First-principles data

Crystal; Space group; Case; Theory; Result
hexagonal LiCdSn; P6_3/mmc, No. 194; Zn_Sn, 16.7% Zn doping; PBEsol; DOS within ~0.4 eV of EF 0.316 states/eV per atom
orthorhombic Ta2Nb2CN2; F222, No. 22; -; LAK; DOS within ~0.4 eV of EF 0.402 states/eV per atom
CoNiGe2Si2; R3m; Pd substituting for Co, 1 in 4; PBE; DOS within ~0.4 eV of EF 0.297 states/eV per atom
tetragonal MnFe3Co2Ni10; P4mm, No. 99; pair arrangement: intermediate; PBEsol; "DOS within ~0.4 eV of EF 0.917 states/eV per atom; spin polarisation near the Fermi level -30.70 %; total spin moment ms of the cell 20.24 μB; maximum atom-resolved spin moment 2.826 μB"
rock-salt ScAs; Fm-3m; -; PBE; DOS within ~0.4 eV of EF 0.145 states/eV per atom
Si3C; Imm2; -; PBEsol; DOS within ~0.4 eV of EF 0.157 states/eV per atom
hexagonal HfMoN2; P-6m2, No. 187; -; PBEsol; DOS within ~0.4 eV of EF 0.424 states/eV per atom
TiPd4Te6Se4; P3m1; -; PBE+D3(BJ); DOS within ~0.4 eV of EF 0.497 states/eV per atom